Compound & Symmetry & Case & Functional & Result \\
\hline
NbCoNiAl & F$\bar{4}$3m & (110) facet, 8.3 Å film & r2SCAN & density of states within about 0.2 eV of the Fermi energy 0.572 states/eV per atom; near-E$_F$ spin polarization 2.24 %; maximum local spin moment 1.425 μ_B \\
HfMoSi4 & P4/mmm & (110) surface, 9.1 Å film & r2SCAN & density of states within about 0.2 eV of the Fermi energy 0.479 states/eV per atom \\
TiNb$_{10}$ & C2/m & (001) facet, 12.3 Å film & PBEsol & density of states within about 0.2 eV of the Fermi energy 1.391 states/eV per atom \\
alpha-ZrSi & - & (110) facet, 5.0 Å film & SG4 & density of states within about 0.2 eV of the Fermi energy 0.549 states/eV per atom \\
MoCu & P4/mmm & (110) facet, 7.2 Å film & HSE06 & density of states within about 0.2 eV of the Fermi energy 0.640 states/eV per atom \\
CuAl8 & - & (100) film, about 8 Å thick ({110} on the underlying cubic axes), with Co for the outermost Al & PBEsol & density of states within about 0.2 eV of the Fermi energy 0.876 states/eV per atom; near-E$_F$ spin polarization -38.63 %; maximum local spin moment 0.567 μ_B \\
BaPtIn$_2$ & Cmcm & (110) facet, 8.4 Å film & r2SCAN & density of states within about 0.2 eV of the Fermi energy 0.525 states/eV per atom \\
TiTaMo$_2$ & Cmcm & (001) facet, 9.0 Å film & HSE06 & density of states within about 0.2 eV of the Fermi energy 0.742 states/eV per atom \\
Ta$_3$Mo$_4$ & I4/mmm & (001) facet, 11.2 Å film & TASK & density of states within about 0.2 eV of the Fermi energy 1.469 states/eV per atom \\
Fe3CoNi6 & P21/m & (010) surface, 8.0 Å film & WC & density of states within about 0.2 eV of the Fermi energy 0.963 states/eV per atom; near-E$_F$ spin polarization -64.32 %; maximum local spin moment 2.992 μ_B \\
HfRhNiSn & F$\bar{4}$3m & - & r2SCAN & density of states within about 0.2 eV of the Fermi energy 0.629 states/eV per atom; average Fermi velocity 3.552 10⁵ m/s \\
Ge$_4$C & C2/m & (110) facet, 10.8 Å film & BEEF-vdW & density of states within about 0.2 eV of the Fermi energy 0.179 states/eV per atom \\
Sc$_5$As$_4$Se & Immm & (010) facet, 8.1 Å film & r2SCAN+SOC & density of states within about 0.2 eV of the Fermi energy 0.267 states/eV per atom \\
LaScNi2Sn2 & P-3m1 & (10-10) surface, 15.3 Å film & HSE06 & density of states within about 0.2 eV of the Fermi energy 0.426 states/eV per atom \\
Hf$_4$C$_2$AsS & P$\bar{6}$m2 & (11$\bar{2}$0) facet, 8.4 Å film & BEEF-vdW & density of states within about 0.2 eV of the Fermi energy 0.474 states/eV per atom \\
MgZr$_3$ & Pmmn & (100) facet, 10.3 Å film & PBEsol & density of states within about 0.2 eV of the Fermi energy 1.101 states/eV per atom \\